1. amorphous In-Ga-Zn oxide (In:Ga:Zn = 3:2:1), metal with a share of the trapped electrons at interstitial H (charge -1; with two electrons trapped on metals): DFT-r2SCAN (remark: such values missed their lab check, which had only other elements; a learned potential made the glass; most sites may ionize in a larger cell; some sites include a lasting rearrangement of the glass; most sites are probably less stable than at charge +1) mean abs(C_Q) of ¹¹⁵In bonded to 5 O (11 sites) 205 MHz